Computed values

compound & symmetry & case & theory & remark & result \\
\hline
wurtzite gallium nitride & P6_3mc & Cd_Ga-F_i, charge -1, spin 1/2, about C1 symmetry, nucleus: N with 3 Ga at 1.88 to 2.02 Å and 1 Cd at 2.52 Å, with the most spin & r2SCAN on HSE06 geometries & - & C_Q(¹⁴N) 4.22 MHz; net spin within the atom's Voronoi cell 0.703 electrons \\
near-interface V_Ga-H defect in an Al2O3/GaN(0001) stack & - & distance from interface 1 0.8 Å, within GaN, (0001) Ga-face in contact with Al2O3 & HSE06 hybrid DFT & one site in one model; this method missed its lab check & A_iso(14N) of the atom with the highest spin population, q = +2 30.0 MHz \\